First-principles data

## the gas-phase dissociation AlMe2(NCO) → AlMe2 + NCO
B2GP-PLYP-D3(BJ)//ωB97X-D3(BJ) results
remark: not checked against measurements
bond dissociation energy D_0: 5.57 eV

## bond scission in a free Mo(CO)(NH₃) molecule to form Mo(CO) and NH₃
CCSD(T)//ωB97X-D3(BJ) results
remark: not checked against measurements
bond dissociation energy D_0: 1.18 eV

## the gas-phase dissociation SeEt2 → SeEt + C2H5
PBE0-D3(BJ)//ωB97X-D3(BJ) results
remark: not checked against measurements
bond dissociation energy D_0: 2.53 eV

## P(O)H + H channel of gas-phase P(O)H₂ dissociation
r2SCAN-D4//ωB97X-D3(BJ) results
remark: not checked against measurements
bond dissociation energy D_0: 2.33 eV

## the gas-phase dissociation CoCp(C2H4) → CoCp + C2H4
B2GP-PLYP-D3(BJ)//ωB97X-D3(BJ) results
remark: not checked against measurements; spin-contaminated
bond dissociation energy D_0: 1.34 eV

## Al(OH) + Cl channel of gas-phase AlCl(OH) dissociation
PBE0-D3(BJ)//ωB97X-D3(BJ) results
remark: not checked against measurements
bond dissociation energy D_0: 3.10 eV

## SiF(OSiH₃) + F channel of gas-phase SiF₂(OSiH₃) dissociation
CCSD(T)//ωB97X-D3(BJ) results
remark: not checked against measurements
bond dissociation energy D_0: 4.56 eV

## gas-phase dissociation ZnH(NEtMe) → Zn(NEtMe) + H
ωB97M-V//ωB97X-D3(BJ) results
remark: not checked against measurements
bond dissociation energy D_0: 3.54 eV

## gas-phase dissociation RuCpMe → RuMe + Cp
CCSD(T)//ωB97X-D3(BJ) results
remark: not checked against measurements; some of this molecule's thresholds have a large triples correction
bond dissociation energy D_0: 4.25 eV

## PbF + F channel of gas-phase PbF₂ dissociation
PBE0-D3(BJ)//ωB97X-D3(BJ) results
remark: not checked against measurements
bond dissociation energy D_0: 4.33 eV

## the gas-phase dissociation HfF4(py) → HfF3(py) + F, py: pyridine
B2GP-PLYP-D3(BJ)//ωB97X-D3(BJ) results
remark: not checked against measurements
bond dissociation energy D_0: 6.76 eV

## the gas-phase dissociation HfF2(NH3) → HfF(NH3) + F
PBE0-D3(BJ)//ωB97X-D3(BJ) results
remark: not checked against measurements; the spin-orbit correction may lower a closed shell slightly too much
bond dissociation energy D_0: 6.57 eV

## AsClBr + Cl channel of gas-phase AsCl₂Br dissociation
ωB97M-V//ωB97X-D3(BJ) results
remark: not checked against measurements
bond dissociation energy D_0: 3.12 eV

## bond scission in a free C₂F₅CN molecule to form C₂F₅ and CN, parent molecule: pentafluoropropionitrile
B2GP-PLYP-D3(BJ)//ωB97X-D3(BJ) results
remark: not checked against measurements
bond dissociation energy D_0: 4.83 eV

## MoH₂F₃ + F channel of gas-phase MoH₂F₄ dissociation
ωB97M-V//ωB97X-D3(BJ) results
remark: not checked against measurements
bond dissociation energy D_0: 3.56 eV

## WClBr₂ + Cl channel of gas-phase WCl₂Br₂ dissociation
ωB97M-V//ωB97X-D3(BJ) results
remark: not checked against measurements
bond dissociation energy D_0: 3.83 eV

## the gas-phase dissociation Al(OAc) → Al + OAc
B2GP-PLYP-D3(BJ)//ωB97X-D3(BJ) results
remark: not checked against measurements
bond dissociation energy D_0: 5.31 eV

## RhH₂ + O channel of gas-phase Rh(O)H₂ dissociation
PBE0-D3(BJ)//ωB97X-D3(BJ) results
remark: not checked against measurements
bond dissociation energy D_0: 3.32 eV

## bond scission in a free Mo(C₂H₄)(CO) molecule to form Mo(CO) and C₂H₄
B2GP-PLYP-D3(BJ)//ωB97X-D3(BJ) results
remark: not checked against measurements; a ground state's spin is unsure
bond dissociation energy D_0: 1.68 eV

## gas-phase dissociation CF2=CFCH=CH2 → CF2CFCHCH + H, parent molecule: 1,1,2-trifluoro-1,3-butadiene
CCSD(T)//ωB97X-D3(BJ) results
remark: not checked against measurements
bond dissociation energy D_0: 4.82 eV

## gas-phase dissociation GeMe2F2 → GeMeF2 + CH3
CCSD(T)//ωB97X-D3(BJ) results
remark: not checked against measurements
bond dissociation energy D_0: 3.58 eV

## fragmentation of PdO into palladium and oxygen atoms in the vapor phase
CCSD(T)//ωB97X-D3(BJ) results
remark: not checked against measurements
bond dissociation energy D_0: 2.31 eV

## gas-phase dissociation SnH(OMe) → SnH + OCH3
PBE0-D3(BJ)//ωB97X-D3(BJ) results
remark: not checked against measurements
bond dissociation energy D_0: 3.10 eV

## gas-phase dissociation AlBr3(OMe2) → AlBr3 + Me2O
CCSD(T)//ωB97X-D3(BJ) results
remark: not checked against measurements
bond dissociation energy D_0: 1.38 eV